Calculated properties

When the recoil ejection of SiBr from the surface of Br-modified (100) Si (2×1 reconstruction, starting termination of one H per dimer atom, 6.8 Br-for-H substitutions per nm²) (1.18 nm² cell, 0 K, one simulation of a 16.44 eV kick along the outward normal to the whole SiBr unit, which is anchored by 3 Si-Si bonds and whose Si sits 2.10 Å below the top atom) is calculated with r²SCAN molecular dynamics, the net restoring force F acting on the recoiling SiBr at 9.62 fs is 3.37 eV/Å, the net restoring force F acting on the recoiling SiBr at 19.75 fs is 4.61 eV/Å, the net restoring force F acting on the recoiling SiBr at 30.22 fs is 4.14 eV/Å, the net restoring force F acting on the recoiling SiBr at 43.05 fs is 2.01 eV/Å, the net restoring force F acting on the recoiling SiBr at 54.62 fs is 1.72 eV/Å and the net restoring force F acting on the recoiling SiBr at 66.84 fs is 1.72 eV/Å.